{"formula": "YP5", "sg": "P21/m", "xc": "fully quasi-harmonic phonons in HSE06 (with r2SCAN's k-mesh correction)", "average linear thermal expansion coefficient at room temperature (HSE06, full QHA) [×10⁻⁶ K⁻¹]": 5.9}
{"formula": "beta-Ga2O3", "sg": "C2/m", "xc": "fully quasi-harmonic phonons in HSE06 (with r2SCAN's k-mesh correction)", "average linear thermal expansion coefficient at room temperature (HSE06, full QHA) [×10⁻⁶ K⁻¹]": 5.3, "experimental value": "linear thermal expansion coefficient 7 10⁻⁶/K"}